Calculated properties

Ca1 Cd1 Ge1 (P-62m) by WC (remark: doubtful) → density of states within about 0.2 eV of the Fermi level 0.110 states/eV per atom
Sr2SbCl (P4/mmm) by SevenNet-l3i5 (machine-learned potential) → shear modulus (Hill average) 10.81 GPa, Young's modulus (Hill average) 28.49 GPa, elastic constant C11 68.01 GPa, elastic constant C12 21.68 GPa, elastic constant C13 8.99 GPa, elastic constant C33 35.40 GPa